When HCHO* dissociation to HCO* and H* on the Mo(110) surface with 2.3 preadsorbed EtCp ligands per nm² (1.75 nm² cell) is calculated with optB88-vdW//rev-vdW-DF2 (remark: the same calculation in rev-vdW-DF2 missed its lab check on clean surfaces' barriers; any barrier to entering the layer is left out), the apparent activation energy relative to the gas-phase reactant is -1.61 eV.